First-principles data

We ran DFT-PBEsol on ZrTaInC (space group P-6m2) and found that its theoretical bandgap energy is 0.00 eV.
When cubic germanium antimonide (space group Fm-3m) (+1% biaxial strain in the (001) plane) is calculated with DFT-r2SCAN, the theoretical bandgap energy is 0.00 eV.
When tetragonal Y2CoAg (space group P4/mmm) is calculated with DFT-r2SCAN, the theoretical bandgap energy is 0.00 eV.
We ran RPBE on ZnSe (space group P63mc) (on the lattice of MnSe) and found that its theoretical bandgap energy is 0.84 eV. When unstrained ZnSe (wurtzite, P63mc) is measured, the band gap is 2.83 eV.
When L12 Pt3In (space group Pm-3m) (+1.6% biaxial strain in the (111) plane) is calculated with DFT (LDA), the theoretical bandgap energy is 0.00 eV. In experiments on unstrained Pt3In (Cu3Au type, Pm-3m), the band gap is 0 eV (a metal, no gap).
When tetragonal SrPbTi2O6 (space group P4/mmm) is calculated with DFT-HSE06, the theoretical bandgap energy is 3.25 eV. Experiment gives Pb0.5Sr0.5TiO3 (alloy) an optical gap of 3.55 eV (film).
We ran DFT-HSE06 on orthorhombic SbB5N6 (space group Amm2) (remark: doubtful: the step to a band edge, which was taken from another method's bands, may not hold here) and found that its theoretical bandgap energy is 0.37 eV.
We ran PBE0@PBE on Sn3MgO4 (space group Amm2) (-0.8% biaxial strain in the (001) plane) and found that its theoretical bandgap energy is 2.11 eV.
When tetragonal SnMgO2 (space group P4mm) is calculated with HSE06@PBE, the theoretical bandgap energy is 2.25 eV.
When tetragonal ordered Mg0.5Zn0.5O (space group P-4m2) is calculated with GW (G₀W₀@PBE), the theoretical bandgap energy is 3.50 eV. Measurements on Mg0.5Zn0.5O (alloy) find a band gap of 4.5 eV (film, metastable solid solution).
When ZnGePAs (space group I212121) (+1% uniaxial strain along [010]) is calculated with HSE06@PBE, the theoretical bandgap energy is 1.25 eV.
When trigonal In2Ga6Se5S3 (space group P3m1) is calculated with HSE06@PBE, the theoretical bandgap energy is 1.46 eV.